{"compound": "ZrGeO4", "space_group": "P21/c", "method": "vdW-DF-cx", "energy of formation [eV per atom]": -2.68}
{"compound": "ordered Hf0.5Zr0.5O2", "space_group": "Pc", "method": "TPSS", "remark": "doubtful: it includes the strain energy of another functional's geometry", "energy of formation [eV per atom]": -3.55}
{"compound": "Pb3HgSeTe3", "space_group": "Amm2", "method": "DFT (PBEsol)", "energy of formation [eV per atom]": -0.30}
{"compound": "AlIn5P2As3Sb", "space_group": "Cm", "method": "r2SCAN meta-GGA", "energy of formation [eV per atom]": -0.36}
{"compound": "TiTaSi4", "space_group": "Amm2", "method": "PET-OMat-S (machine-learned potential)", "energy of formation [eV per atom]": -0.44}
{"compound": "B1 ZrC", "measured": "formation enthalpy = -196.65 kJ/mol, or -1.0191 eV/atom (298 K)", "method": "rSCAN", "remark": "doubtful: it includes the strain energy of another functional's geometry", "energy of formation [eV per atom]": -1.07}
{"compound": "WMoSe4", "space_group": "Pmmn", "method": "optB88-vdW", "energy of formation [eV per atom]": -0.60}
{"compound": "ordered Hg0.25Mg0.375Zn0.375S0.5Se0.5", "space_group": "P1", "method": "PET-OMat-S+D3(BJ) (machine-learned potential)", "energy of formation [eV per atom]": -0.82}
{"compound": "β-InSe", "space_group": "P63/mmc", "measured": "InSe (phase not stated): formation enthalpy = -28 kcal/mol (298 K)", "method": "WC", "remark": "doubtful: it includes the strain energy of another functional's geometry", "energy of formation [eV per atom]": -0.48}
{"compound": "HfSnS2Se2", "space_group": "C2/m", "method": "MACE-MPA-0 (machine-learned potential)", "remark": "doubtful: it includes the strain energy of another functional's geometry", "energy of formation [eV per atom]": -0.84}
{"compound": "BeNi", "space_group": "Pm-3m", "method": "SevenNet-0 (machine-learned potential)", "energy of formation [eV per atom]": -0.48}
{"compound": "Pd2Au3CuSbSi3", "space_group": "Pm", "method": "PET-OMat-S (machine-learned potential)", "energy of formation [eV per atom]": -0.08}